{"compound": "vitreous AlN", "system": "reaction Al-N + H2O → Al-OH + H-N of one molecule with one Al-N bond, in the product state for one representative 1.87 Å Al–N bond, attacked Al initially coordinated by 4 N, leaving N by 3 Al at 110° and 114° to that bond", "method": "r²SCAN+rVV10", "remark": "a learned potential made the glass; other bonds change too; the molecule falls apart with no barrier; the attacked bond doesn't fully break", "d(Al–N) between the attacked and leaving atoms [Å]": 1.99, "r(Al_attacked–O_molecule) [Å]": 1.86, "O(molecule)–H(transferred) distance [Å]": 2.18, "distance between the leaving N and the transferred H [Å]": 1.03}